First-principles data

Task: estimate the vdW-DF3-opt2 result for the Ga2AgAsSe2 (100) surface (I-4m2) (thickness t = 8.0 Å).
Answer: work function 4.78 eV

Q: What does r2SCAN give for a substitutional lead impurity at the bismuth site in BiPd4BaP2 (P4/mmm) (substitution level 1/4)?
A: The density of states within about 0.4 eV of the Fermi level is 0.587 states/eV per atom.

Q: What does MACE-MPA-0 (machine-learned potential) give for V5Ge (Cmmm) (remark: without LO-TO splitting)?
A: The highest zone-center phonon is 235 cm-1.

Q: What does r2SCAN give for PdLaGeP (P4/nmm)?
A: The lattice constant a is 4.222 Å, the lattice constant c is 9.647 Å, the density is 6.740 g/cm³, the mean distance to the nearest neighbour is 2.523 Å and the shortest distance between two atoms is 2.305 Å.

Q: What does PBEsol give for the RhPdSe3 (10-10) surface (R-3) (thickness t = 5.5 Å)?
A: The density of states within about 0.2 eV of the Fermi level is 0.612 states/eV per atom.

Task: estimate the MACE-MPA-0 (machine-learned potential) result for the VTi2C3 (100) surface (I4/mmm) (thickness t = 4.5 Å).
Answer: surface energy 3.36 J/m2

Task: estimate the HSE06 result for the Hg2Cd2MgS5 (100) surface (I-4m2) (thickness t = 8.3 Å).
Answer: ionization potential 6.42 eV

Task: estimate the LDA result for NiTi2 (I4/mcm).
Answer: density of states within about 0.2 eV of the Fermi level 1.551 states/eV per atom

Task: estimate the HSE06 result for InSb3Te6 (Pm).
Answer: calculated band gap 0.20 eV

Q: What does HSE06 give for the (11-20) surface of CaSn2Te3 (P-3m1) (8.9 Å film)?
A: The mean distance to the nearest neighbour is 2.977 Å, the distance between the film's outermost nuclei is 7.104 Å and the shortest distance between two atoms is 2.933 Å.

Task: estimate the r2SCAN result for the (100) surface of UBC (Cmcm) (3.6 Å film).
Answer: density of states within about 0.2 eV of the Fermi level 1.395 states/eV per atom

Task: estimate the r2SCAN result for the Ga2ZnSr2 (010) surface (C2/m) (thickness t = 4.7 Å).
Answer: density of states within about 0.2 eV of the Fermi level 0.582 states/eV per atom

Q: What does EAM (force field) give for CuAuAg3 (C2/c)?
A: The volume is 16.0 Å³/atom.

Task: estimate the HSE06 result for InRh2Y2 (Immm) (remark: doubtful: it includes the strain energy of another functional's geometry).
Answer: formation energy -0.96 eV/atom

Task: estimate the r2SCAN+SOC result for the SnHgCu2S4 (110) surface (Pmn21) (thickness t = 10.1 Å) (remark: doubtful: it includes the strain energy of another functional's geometry).
Answer: surface energy 0.25 J/m2

Task: estimate the PET-MAD-S 1.6+D3(BJ) (machine-learned potential) result for Zn2HgMgTe4 (I-4).
Answer: bulk modulus 44 GPa

Task: estimate the MS-PBEl result for Al4Cu3Pt (Im-3m).
Answer: density of states within about 0.4 eV of the Fermi level 0.221 states/eV per atom

Task: estimate the mBJ result for a substitutional hafnium impurity at the vanadium site in α-V2Zn3O8 (substitution level 1/4) (remark: doubtful).
Answer: net spin moment of the cell 1 μB

Q: What does r2SCAN+rVV10 give for a neutral Lu vacancy in LuTaO4 (P21/c) (48-atom cell, from the pure elements)?
A: The formation energy is 15.09 eV.

Q: What does r2SCAN+rVV10 give for the neutral titanium self-interstitial in VTi2ScO6 (R3) (pure-element reservoirs, 40-atom supercell) (remark: doubtful: it includes the strain energy of another functional's geometry)?
A: The formation energy is 0.67 eV.

Q: What does PBEsol give for a substitutional germanium impurity at the gallium site in Ga2AgNb (P4/mmm) (substitution level 1/16)?
A: The density of states within about 0.4 eV of the Fermi level is 0.372 states/eV per atom.

Task: estimate the r2SCAN+rVV10+SOC result for the ordered Cd0.5Hg0.5S (100) surface (P-4m2) (thickness t = 14.5 Å) (remark: doubtful: it includes the strain energy of another functional's geometry).
Answer: surface energy 0.47 J/m2

Q: What does PET-OMat-S (machine-learned potential) give for AlGa2NP2 (I-4m2)?
A: The volume is 17.5 Å³/atom.

Task: estimate the PET-OMat-S (machine-learned potential) result for Al6Ir3Co3Ta4 (Fmm2).
Answer: transverse speed of sound in a polycrystal 2.141 km/s and elastic Debye temperature 293.7 K